When ordered Hf₀.₅Ti₀.₅Ir₂Zn in I4̄m2 is calculated with rev-vdW-DF2 (remark: doubtful: it includes the strain energy of another functional's geometry), the energy relative to the P4/mmm order with 100% unlike pairs is 74.81 meV/atom. When MgTiRh₄Zn₂ intermetallic in P4/mmm (P4/mmm order with 67% unlike pairs) is calculated with r²SCAN+SOC (remark: doubtful: it includes the strain energy of another functional's geometry), the energy relative to the P4/mmm order with 100% unlike pairs is 2.871 meV/atom.